First-principles data

crystal	case	method	remark	frequency of the soft mode polarized along a [cm⁻¹]	soft-mode frequency ω_s in the b direction [cm⁻¹]	polar soft-mode frequency ω_SM along c [cm⁻¹]	a-axis soft-mode contribution normalized to the a-axis ionic dielectric constant	Δε_soft/ε_ion along b	soft-mode share of the c-axis lattice permittivity
Sr4Ti3O10 in the Ruddlesden-Popper structure with 1 substitutional Hf on the Ti sublattice per 2-formula-unit cell	C2/m, fully optimized at zero pressure, axes referred to the Ruddlesden-Popper aristotype, a ≤ b	DFT (PBEsol)	the same calculation in r2SCAN+rVV10 missed its lab check	70	70	121	0.22	0.26	0.23
rutile TiO2 with 2 Al for Ti and 1 O vacancy in 8 formula units	lowest arrangement found, (110) film at +2% biaxial strain, space group Cm, the ideal rutile cell's axes a ≤ b	r²SCAN+rVV10	this method missed its lab check; the cell is polar, so this may be a frozen ferroelectric's response; r2SCAN+rVV10 missed a lab check of how strain shifts anatase's soft mode; undoped rutile TiO2 comes out much too soft	131	131	129	0.12	0.12	0.15
TiO2 in the rutile structure	(001) thin film strained to match RuO2 in plane, space group P42/mnm, a ≤ b in the ideal rutile setting	r²SCAN+rVV10	this method missed its lab check; r2SCAN+rVV10 missed a lab check of how strain shifts anatase's soft mode; undoped rutile TiO2 comes out much too soft	146	146	142	0.96	0.96	1
perovskite BaTiO3	(001) film at +1% biaxial strain, space group Amm2, pseudocubic axes a ≤ b	DFT (PBEsol)	the same calculation in r2SCAN+rVV10 missed its lab check; the cell is polar, so this may be a frozen ferroelectric's response; r2SCAN+rVV10 missed a lab check of how strain shifts anatase's soft mode	158	158	51	0.20	0.20	1
perovskite CaTiO3 with 1 Ti replaced by Ta and 1 O by N in a supercell of 8 formula units	most favorable arrangement found, cell and ions relaxed, space group P1, referred to pseudo-cubic axes a ≤ b ≤ c	DFT (PBEsol)	the same calculation in r2SCAN+rVV10 missed its lab check; functionals disagree on how polar it is; the cell is polar, so this may be a frozen ferroelectric's response	55	55	83	0.27	0.48	0.25
TiO2 in the anatase structure	(001) film at +3% biaxial strain, space group P41212, the ideal anatase cell's axes a ≤ b	DFT (PBEsol)	the same calculation in r2SCAN+rVV10 missed its lab check; r2SCAN+rVV10 missed a lab check of how strain shifts anatase's soft mode	181	181	92	0.89	0.89	0.56
anatase TiO2 with 4 Ta for Ti and 1 Ti vacancy in 16 formula units	lowest arrangement found, stress-free, space group C2, the ideal anatase cell's axes a ≤ b	DFT (PBEsol)	the same calculation in r2SCAN+rVV10 missed its lab check; functionals disagree on whether it's polar	27	27	298	0.21	0.21	0.29
SrHfO3 (perovskite, 8 f.u.) with 1 Al-for-Hf and 1 Ta-for-Hf substitutions	most stable configuration found, fully relaxed, P-1 symmetry, pseudocubic a ≤ b ≤ c	r²SCAN+rVV10	this method missed its lab check	208	74	74	0.10	0.22	0.12
perovskite compound LaScO3	pseudomorphic (110) layer, equibiaxial strain 0%, crystal symmetry P-1, pseudocubic axis convention a ≤ b	r²SCAN+rVV10	this method missed its lab check; r2SCAN+rVV10 missed a lab check of how strain shifts anatase's soft mode	140	160	160	0.58	0.29	0.28
rutile TiO2 with 6 Hf for Ti in 8 formula units	one quasi-random cell, stress-free, space group Cm, the ideal rutile cell's axes a ≤ b	r²SCAN+rVV10	this method missed its lab check; the cell is polar, so this may be a frozen ferroelectric's response; undoped rutile TiO2 comes out much too soft	200	200	261	0.36	0.36	0.22
RP-type layered perovskite Sr2TiO4	(001) film clamped to the lattice of SrRuO3, space group I4/mmm, the ideal Ruddlesden-Popper cell's axes a ≤ b	DFT (LDA)	the same calculation in r2SCAN+rVV10 missed its lab check; r2SCAN+rVV10 missed a lab check of how strain shifts anatase's soft mode	114	114	224	0.84	0.84	0.31
rutile-type TiO2 with 2 substitutional Sc on the Ti sublattice and 1 vacancy on the O sublattice per 12-formula-unit cell	most stable configuration found, fully relaxed, Pm symmetry, ideal rutile axes, a ≤ b	DFT (PBEsol)	the same calculation in r2SCAN+rVV10 missed its lab check; the rutile cell can't hold a distortion that may lower it; the cell is polar, so this may be a frozen ferroelectric's response; undoped rutile TiO2 comes out much too soft	192	192	89	0.17	0.17	0.36
perovskite SrHfO3 with 2 N for O and 1 O vacancy in 8 formula units	lowest arrangement found, stress-free, space group P1, pseudocubic axes a ≤ b ≤ c	DFT (LDA)	the same calculation in r2SCAN+rVV10 missed its lab check	193	93	40	0.09	0.11	0.12
perovskite SrTiO3 with 1 Al for Ti and 1 interstitial H in 8 formula units	lowest arrangement found, stress-free, space group P1, pseudocubic axes a ≤ b ≤ c	DFT (PBEsol)	the same calculation in r2SCAN+rVV10 missed its lab check; the cell is polar, so this may be a frozen ferroelectric's response; omits the quantum motion that keeps real SrTiO3 non-polar	109	110	30	0.24	0.11	0.20
perovskite compound SrTiO3	P-1 phase, (111) film, biaxial strain of -2%, a ≤ b ≤ c in pseudocubic notation	DFT (PBEsol)	the same calculation in r2SCAN+rVV10 missed its lab check; r2SCAN+rVV10 missed a lab check of how strain shifts anatase's soft mode; omits the quantum motion that keeps real SrTiO3 non-polar	52	52	52	0.77	0.67	0.17
RP-phase Sr4Ti3O10 co-doped with 2 La at the Sr site and 2 Al at the Ti site per 2 f.u.	lowest arrangement found, stress-free, space group P1, the ideal Ruddlesden-Popper cell's axes a ≤ b	DFT (LDA)	the same calculation in r2SCAN+rVV10 missed its lab check; functionals disagree on whether it's polar; the cell is polar, so this may be a frozen ferroelectric's response; its symmetry isn't settled	142	151	190	0.22	0.44	0.29
rutile TiO2 codoped with 1 La_Ti and 1 Sb_Ti per 8 f.u.	lowest-energy configuration found, relaxed to zero stress, space group C2, parent rutile axes with a ≤ b	DFT (LDA)	the same calculation in r2SCAN+rVV10 missed its lab check; the rutile cell is partly reconstructed; functionals give different forms of the rutile cell; the cell is polar, so this may be a frozen ferroelectric's response; undoped rutile TiO2 comes out much too soft	244	244	53	0.24	0.24	0.41
8-formula-unit anatase TiO2 cell containing 2 Dy_Ti and 1 oxygen vacancy (V_O)	minimum-energy configuration among those examined, symmetry P1, at zero applied stress, ideal anatase axes ordered a ≤ b	DFT (LDA)	the same calculation in r2SCAN+rVV10 missed its lab check; the anatase cell is probably only metastable; the anatase cell is partly reconstructed	438	124	269	0.14	0.20	0.10
periodic (100) heterostructure of rutile-structured TiO2 and HfO2	layer thicknesses of 5 and 1 cation planes, stress-free P2/m structure, axes labeled as in ideal rutile	DFT (LDA)	the same calculation in r2SCAN+rVV10 missed its lab check; the rutile cell can't hold a distortion that may lower it; functionals disagree on whether it's polar; undoped rutile TiO2 comes out much too soft	137	133	21	0.17	0.22	0.98
SrTiO3 (perovskite, 8 f.u.) with 1 Y-for-Ti and 1 Ta-for-Ti substitutions	most favorable arrangement found, cell and ions relaxed, space group P1, referred to pseudo-cubic axes a ≤ b ≤ c	r²SCAN+rVV10	this method missed its lab check; the cell is polar, so this may be a frozen ferroelectric's response; omits the quantum motion that keeps real SrTiO3 non-polar	61	93	160	0.10	0.13	0.10
anatase TiO2 with 2 Ga for Ti and 2 interstitial Li in 8 formula units	lowest arrangement found, stress-free, space group P-1, the ideal anatase cell's axes a ≤ b	r²SCAN+rVV10	this method missed its lab check	116	200	136	0.61	0.24	0.11
anatase TiO2 with 1 Ti replaced by Si in a supercell of 8 formula units	(101) film at -2% biaxial strain, space group Cm, the ideal anatase cell's axes	DFT (PBEsol)	the same calculation in r2SCAN+rVV10 missed its lab check; r2SCAN+rVV10 missed a lab check of how strain shifts anatase's soft mode	255	278	368	0.18	0.25	0.38
rutile TiO2 with 2 Y for Ti and 1 O vacancy in 8 formula units	lowest arrangement found, (110) film clamped to the lattice of IrO2, space group P1, the ideal rutile cell's axes a ≤ b	DFT (LDA)	the same calculation in r2SCAN+rVV10 missed its lab check; the rutile cell is partly reconstructed; functionals disagree on how polar it is; for one orientation of the dopants; the cell is polar, so this may be a frozen ferroelectric's response; r2SCAN+rVV10 missed a lab check of how strain shifts anatase's soft mode; undoped rutile TiO2 comes out much too soft	223	236	76	0.15	0.14	0.19
a (110) superlattice of rutile TiO2 and GeO2	3 and 1 cation planes in turn, stress-free, space group Pmmm, the ideal rutile cell's axes a ≤ b	DFT (LDA)	the same calculation in r2SCAN+rVV10 missed its lab check; undoped rutile TiO2 comes out much too soft	176	176	79	0.29	0.29	0.25